| Compound | Space group | Case | Method | Remark | Result |
|---|---|---|---|---|---|
| WMoS3O | Amm2 | - | r2SCAN | doubtful: the cell and its end members may not have kept one structure | WMoO4–WMoS4 mixing energy (Cmmm endmembers as reference) 107.8 meV atom⁻¹ |
| Hf3ZrN4 | Pm-3m | - | r2SCAN | - | electronic DOS in a window of about ±0.4 eV centered on the Fermi energy 0.295 states/eV per atom |
| 2H-TaS2 | P63/mmc | sheet, 1 layer | MS2 | - | electronic DOS in a window of about ±0.2 eV centered on the Fermi energy 0.743 states/eV per atom |
| PdPtAs4 | P-1 | - | PET-OMAD-S (machine-learned potential) | - | mean atomic volume 19.8 Å³/atom |
| Li2TaNbO6 | R3 | - | SevenNet-l3i5+D3(BJ) (machine-learned potential) | - | mean atomic volume 10.7 Å³/atom |
| Mg2SnSiN4 | I-4 | (100) surface, 4.7 Å film | LDA | doubtful: it includes the strain energy of another functional's geometry | surface energy γ 1.88 J/m² |
| CdI2-type PtSe2 | - | two-dimensional (2D) nanosheet, 1 monolayer | PBE+D3(BJ) | - | ionisation energy 5.65 eV |
| GaAlPAs | R3m | point defect Ge_Al, 1 of 7 replaced | r2SCAN | - | substitution energy E_sub 2.30 eV |